DFT results

[LAK ΔSCF on r2SCAN geometries] amorphous In-Ga-Zn-O (In:Ga:Zn = 2:1:3), O atom (of a hydroxyl; neighbours Zn at 1.98 Å (which has 4 O), In at 2.17 Å (6 O), Zn at 2.19 Å (5 O); H at 1.013 Å; 1.01 Å from the defect) at interstitial H (charge +1; as a hydroxyl; nearest metals Zn at 2.4 Å, Zn at 2.5 Å, In at 2.5 Å, Ga at 2.7 Å and In at 2.7 Å) (remark: a learned potential made the glass; includes a lasting rearrangement of the glass; without the cell's charged background, about 0.2 eV higher per unit of positive charge): ΔBE(O 1s) relative to the O mean in the defect-free film = 0.86 eV
[HSE06 ΔSCF] amorphous SiO2 capped with amorphous Al2O3, O atom (bonded to 1 H at 0.97 Å and 2 Si at 1.71 to 1.76 Å; bonded to the added H; 2.3 Å into the amorphous SiO2 from the interface) at interstitial H (charge +1; 3.3 Å into the amorphous SiO2 from the interface) in a stack (remark: atoms' shifts narrowly missed their lab check; one small model of the interface; includes this model's interface dipole): O 1s BE shift (reference: mean peak position inside the amorphous Al2O3, defect absent) = 4.48 eV